DFT results

TiN(111) with θ(O) = 1 at the next N sites and θ(H) = 1/3 on top of the O, reaction O-H* + Ru(cymene)(chd) → O-Ru(chd)(cymene·H)* (Ru(cymene)(chd) = (1,3-cyclohexadiene)(p-cymene)ruthenium), 0.93 nm² cell by rev-vdW-DF2//r²SCAN+rVV10 (remark: not checked against measurements) → final-state energy with products adsorbed, relative to reactants at infinite separation 0.05 eV
amorphous HfO2 with 6.7 OH/nm², reaction Hf(NEtMe)4 → HfC12H32N4(H)* (in which the surface's O-H bond parts, with what it took from the surface in brackets; Hf(NEtMe)4 = tetrakis(ethylmethylamido)hafnium) at a full inhibitor layer of ethanol (bound by EtOH + OH* → C2H5O* + H2O; 5.9 per nm²), less one molecule per cell,, 1.19 nm² cell by r²SCAN+rVV10 (remark: not checked against measurements; a product has no bond to the surface, and might desorb; one patch of a glass that a learned potential made) → final-state energy with products adsorbed, relative to reactants at infinite separation -0.40 eV
Si0.5Ge0.5(100) whose mixed Si-Ge dimers bear OH on Si and H on Ge, on alternating sides of the row, reaction Ru(EtCp)2 → Ru(EtCp)* + EtCp* (with further changes of bonds, opening one of the surface's Si-Ge bonds; Ru(EtCp)2 = bis(ethylcyclopentadienyl)ruthenium), 1.22 nm² cell, gas at 10 Pa by transition-state theory on r²SCAN+rVV10 (remark: this method missed its lab check on sticking probabilities; a higher saddle may lie on the way; one random arrangement of the alloy; with estimated vibrations) → log10 of the prefactor of the reaction from the adsorbed state in s⁻¹ at 250 °C 12.7, log10 of the surface reaction rate constant relative to the adsorbed state, k in s⁻¹, T = 250 °C -20.6
GaN(0001) with 0.75 ML OH + 0.25 ML H2O on the surface Ga atoms, MoF6 adsorbed, 1.05 nm² cell by r²SCAN+rVV10 (remark: includes a surface proton's move; the polar slab has an unscreened field; the slab has a lower form) → d(Mo_ads–O_surf), shortest 1.80 angstrom, d(F_ads–H_surf), shortest 1.49 angstrom, largest Mo-F bond stretch on adsorption 8 %, total Bader charge of the adsorbed molecule -0.60 e